Computed values

formula; case; theory; remark; shortest bond from adsorbate C to surface Au [Å]; largest change in C-F bond length on adsorption [Å]
CF2 adsorbed on the bare (111) facet of Au; coverage 0.86 per nm², intact; r2SCAN+rVV10; the real surface's reconstruction is left out; 2.13; 0.027